DFT results

| formula | case | theory | pull-back force on TiCl at 13.46 fs [eV/Å] | pull-back force on TiCl at 24.62 fs [eV/Å] | pull-back force on TiCl at 39.5 fs [eV/Å] | pull-back force on TiCl at 59.07 fs [eV/Å] | pull-back force on TiCl at 87.14 fs [eV/Å] | pull-back force on TiCl at 118.01 fs [eV/Å] |
|---|---|---|---|---|---|---|---|---|
| Cl/TiN(100) at a coverage of 5.6 atoms/nm² on the initially bare surface | recoil ejection of TiCl from the surface, one run with TiCl recoiling as a unit at an initial 8.294 eV along the outward normal, bound to the surface by 5 Ti–N bonds, its Ti starting 2.25 Å below the uppermost atom, 0.71 nm² supercell at 0 K | r²SCAN molecular dynamics | 3.03 | 4.24 | 3.78 | 2.35 | 1.31 | 0.71 |